Calculated properties

We ran DFT (r2SCAN) on La4Y5 (space group I4/mmm) and found that its number of interstitial electrons per formula unit is 0.17.
When C31Zr32 (space group Pm-3m) is calculated with DFT (r2SCAN), the number of interstitial electrons per formula unit is 0.11.
When Ca13Pt2 (space group P-1) is calculated with DFT (r2SCAN), the number of interstitial electrons per formula unit is 0.53.
We ran DFT (r2SCAN) on CoMg4Y (space group Pmma) and found that its number of interstitial electrons per formula unit is 0.19.